Compound & System & Theory & Remark & Result \\
\hline
Ir(111) surface with a 1/4 ML (2×2) oxygen overlayer in fcc hollow sites & Al atom (in C4H10Al; bonded to 2 C, and to O and 2 Ir of the surface) of reacted AlEt3 (split into C4H10Al (on Ir and O) and C2H5 (on O)), coverage 0.98 per nm² & PBEsol ΔSCF on r2SCAN+rVV10 geometries & its lab check passed, but had no case like this; its calibration, in a metal, may not carry over; other products may be lower & Al 2p3/2 core-electron binding energy (CEBE) from E_F on a scale anchored to one measured line 72.68 eV \\
the reaction acac* → CH3C(O)CC(CH3)O* + H* on Al/Rh-terminated RhAl(110) & acac: acetylacetonate & rev-vdW-DF2 & not checked against measurements & surface reaction energy ΔE, each adsorbate in its own cell -0.16 eV \\
slab model of the orthorhombic Pca21 HfO2 (001) surface (free-standing, 6 cation layers) & polar axis c, 1×2 cell, with 2 × (OH⁻ added on the positive face and H⁺ added on the negative face), doped with 1 La for Hf and 1 F for O per 52 Å² cell, dopants in the outermost cation layer at the polarization's positive face & r2SCAN+rVV10 & not checked against measurements; sensitive to the arrangement of H & doping-induced shift of the vacuum level at the positive polar face relative to that at the negative polar face 0.04 eV \\
a free-standing (001) film of 5 cation layers cut from β (C2/m) Ga2O3 & indexed on a 12.2 × 3.0 × 5.8 Å cell, bare & r2SCAN+rVV10 & this method missed its lab check & cation layer 1–2 spacing change vs. bulk (layer 1 on the higher-E_vac side) 0.5 %; cation layer 2–3 spacing change vs. bulk (layer 1 on the higher-E_vac side) -1.4 %; cation layer 3–4 spacing change vs. bulk (layer 1 on the higher-E_vac side) -1.5 %; cation layer 4–5 spacing change vs. bulk (layer 1 on the higher-E_vac side) 10.4 % \\